{"formula": "clean TiN(100)", "case": "Mo(CO)6 adsorbed on a full inhibitor layer of trimethoxy(propyl)silane (bound by Si(nPr)(OMe)3 → SiC5H13O2* + CH3O*; 1.7 per nm²), lateral cell area 1.78 nm², under 10 Pa of gas", "xc": "transition-state theory on rev-vdW-DF2//r2SCAN+rVV10", "remark": "not checked against measurements; with estimated vibrations", "log10 of the equilibrium fractional coverage by the intact molecule, ignoring reactions (250 °C)": -10.8}
{"formula": "amorphous HfO2 with 6.7 OH per nm²", "case": "HfCl4 adsorbed on a full inhibitor layer of benzoic acid (bound by PhCOOH + OH* → C7H5O2* + H2O; 5.0 per nm²), less one molecule per cell,, 1.19 nm² cell, gas at 10 Pa", "xc": "transition-state theory on optB88-vdW//r2SCAN+rVV10", "remark": "not checked against measurements; one patch of a glass that a learned potential made; with estimated vibrations", "log10 of the equilibrium fractional coverage by the intact molecule, ignoring reactions (250 °C)": -6.9}
{"formula": "bare Ru(0001)", "case": "HfI4 adsorbed on a full inhibitor layer of bis(dimethylamino)dimethylsilane (bound by SiMe2(NMe2)2 → SiC6H17N2* + ½ H2; 1.9 per nm²), less one molecule per cell,, 1.57 nm² cell, gas at 10 Pa", "xc": "transition-state theory on r2SCAN+rVV10", "remark": "not checked against measurements; with estimated vibrations", "log10 of the equilibrium fractional coverage by the intact molecule, ignoring reactions (250 °C)": 0.0}
{"formula": "a-SiO₂ with a Si-CH₃ coverage of 4.1 nm⁻²", "case": "bis(ethylbenzene)molybdenum adsorbed, lateral cell area 1.45 nm², under 10 Pa of gas", "xc": "transition-state theory on HSE06-D3(BJ)//r2SCAN+rVV10", "remark": "not checked against measurements; one patch of a glass that a learned potential made; the slab may have a lower form", "log10 of the equilibrium fractional coverage by the intact molecule, ignoring reactions (250 °C)": -7.0}
{"formula": "clean W(110)", "case": "WOCl4 adsorbed on a full inhibitor layer of butanethiol (bound by BuSH → C4H9S* + ½ H2; 6.1 per nm²), less one molecule per cell,, lateral cell area 1.48 nm², under 10 Pa of gas", "xc": "transition-state theory on rev-vdW-DF2//r2SCAN+rVV10", "remark": "not checked against measurements; it binds more strongly between the inhibitors; the adsorbed precursor is ionized, so this holds only at about one per cell; the reference layer relaxed to a lower form; with estimated vibrations", "log10 of the equilibrium fractional coverage by the intact molecule, ignoring reactions (400 °C)": -2.8}
{"formula": "clean Co(0001)", "case": "bis(cyclopentadienyl)cobalt adsorbed on a full inhibitor layer of butanethiol (bound by BuSH → C4H9S* + ½ H2; 6.1 per nm²), lateral cell area 1.47 nm², under 10 Pa of gas", "xc": "transition-state theory on rev-vdW-DF2//r2SCAN+rVV10", "remark": "not checked against measurements; its electronic state is in doubt; with estimated vibrations", "log10 of the equilibrium fractional coverage by the intact molecule, ignoring reactions (250 °C)": -10.4}
{"formula": "clean Cu(111)", "case": "(cyclopentadienyl)tris(dimethylamido)hafnium adsorbed on a full inhibitor layer of isopropanol (bound by iPrOH → C3H7O* + ½ H2; 3.4 per nm²), lateral cell area 1.48 nm², under 10 Pa of gas", "xc": "transition-state theory on r2SCAN+rVV10", "remark": "not checked against measurements; with estimated vibrations", "log10 of the equilibrium fractional coverage by the intact molecule, ignoring reactions (250 °C)": -9.7}
{"formula": "clean Ir(111)", "case": "MoO2Cl2 adsorbed on a full inhibitor layer of butanethiol (bound by BuSH → C4H9S* + ½ H2; 5.7 per nm²), lateral cell area 1.59 nm², under 10 Pa of gas", "xc": "transition-state theory on optB88-vdW//r2SCAN+rVV10", "remark": "not checked against measurements; with estimated vibrations", "log10 of the equilibrium fractional coverage by the intact molecule, ignoring reactions (400 °C)": -8.2}
{"formula": "Al₂O₃ (amorphous, 7.2 surface F per nm²)", "case": "bis(cyclopentadienyl)ruthenium adsorbed, lateral cell area 1.11 nm², under 10 Pa of gas", "xc": "transition-state theory on HSE06-D3(BJ)//r2SCAN+rVV10", "remark": "not checked against measurements; one patch of a glass that a learned potential made; the slab has a lower form", "log10 of the equilibrium fractional coverage by the intact molecule, ignoring reactions (250 °C)": -3.1}
{"formula": "Si(100)-(2×1), with one H on each dimer atom, carrying the product of Si-H* + Ru(dmpd)2 → Si-Ru(dmpd)* + Hdmpd (with further changes of bonds)", "case": "H2 adsorbed, 1.18 nm² cell, gas at 10 Pa", "xc": "transition-state theory on HSE06-D3(BJ)//r2SCAN+rVV10", "remark": "not checked against measurements; includes a rearrangement of the surface; the precursor's own reaction is doubtful", "log10 of the equilibrium fractional coverage by the intact molecule, ignoring reactions (250 °C)": -9.5}
{"formula": "native oxide of Co metal (wurtzite CoO(0001) model, 5.7 bridging OH groups per nm²)", "case": "HfCl4 adsorbed on a full inhibitor layer of 3-hexyne (bound by hexyne + H* → C6H11*; 2.8 per nm²), less one molecule per cell,, lateral cell area 1.40 nm², under 10 Pa of gas", "xc": "transition-state theory on rev-vdW-DF2//r2SCAN+rVV10", "remark": "not checked against measurements; this method nearly closes the oxide's gap; with estimated vibrations", "log10 of the equilibrium fractional coverage by the intact molecule, ignoring reactions (250 °C)": 0.0}
{"formula": "β-Si3N4(0001) with 6.0 Cl and 6.0 NH per nm²", "case": "bis(ethylcyclopentadienyl)ruthenium adsorbed, 1.50 nm² cell, gas at 10 Pa", "xc": "transition-state theory on optB88-vdW//r2SCAN+rVV10", "remark": "not checked against measurements", "log10 of the equilibrium fractional coverage by the intact molecule, ignoring reactions (250 °C)": -6.6}
{"formula": "non-crystalline Ta₂O₅ (OH coverage 4.7 nm⁻²) carrying the O-Ru(dmpd)* fragment of O-H* + Ru(dmpd)2 → O-Ru(dmpd)* + Hdmpd", "case": "H2 adsorbed, lateral cell area 1.27 nm², under 10 Pa of gas", "xc": "transition-state theory on r2SCAN+rVV10", "remark": "not checked against measurements; one patch of a glass that a learned potential made; the precursor's own reaction is doubtful; the reference surface relaxed to a lower form; the slab has a lower form", "log10 of the equilibrium fractional coverage by the intact molecule, ignoring reactions (250 °C)": -7.1}
{"formula": "amorphous MoO3 with 4.1 OH per nm² (a model of molybdenum's native oxide), carrying the product of O-H* + Ru(EtCp)(NC4H4) → O-Ru(EtCp)* + pyrrole", "case": "H2 adsorbed, lateral cell area 1.46 nm², under 10 Pa of gas", "xc": "transition-state theory on optB88-vdW//r2SCAN+rVV10", "remark": "not checked against measurements; one patch of a glass that a learned potential made; the precursor's own reaction is doubtful", "log10 of the equilibrium fractional coverage by the intact molecule, ignoring reactions (250 °C)": -7.0}
{"formula": "clean Mo(110)", "case": "MoCl5 adsorbed on a full inhibitor layer of benzoic acid (bound by PhCOOH → C7H5O2* + ½ H2; 2.0 per nm²), lateral cell area 1.54 nm², under 10 Pa of gas", "xc": "transition-state theory on rev-vdW-DF2//r2SCAN+rVV10", "remark": "not checked against measurements; with estimated vibrations", "log10 of the equilibrium fractional coverage by the intact molecule, ignoring reactions (400 °C)": -0.5}
{"formula": "clean Pt(111)", "case": "H2O adsorbed on a full inhibitor layer of acetylacetone (enol) (bound by Hacac → C5H7O2* + ½ H2; 2.4 per nm²), lateral cell area 1.67 nm², under 10 Pa of gas", "xc": "transition-state theory on r2SCAN+rVV10", "remark": "this method missed its lab check on layers' densities and losses", "log10 of the equilibrium fractional coverage by the intact molecule, ignoring reactions (250 °C)": -7.3}
{"formula": "a-WO₃ surface (4.1 OH nm⁻²) representing the native oxide of tungsten", "case": "HfCl4 adsorbed on a full inhibitor layer of 3-hexyne (bound by hexyne + H* → C6H11*; 2.7 per nm²), less one molecule per cell,, lateral cell area 1.46 nm², under 10 Pa of gas", "xc": "transition-state theory on optB88-vdW//r2SCAN+rVV10", "remark": "not checked against measurements; one patch of a glass that a learned potential made; the adsorbed precursor has a lower state, perhaps behind a barrier; with estimated vibrations", "log10 of the equilibrium fractional coverage by the intact molecule, ignoring reactions (250 °C)": -2.9}